Computed values

CaSnSe2 [R-3m, no. 166] was studied in r2SCAN+rVV10, where its net magnetic moment μ equals 0.0 μ_B/atom.

Within r²SCAN, Ga4OSe4 [R-3m, no. 166] is found to have a net magnetic moment μ of 0.0 μ_B/atom.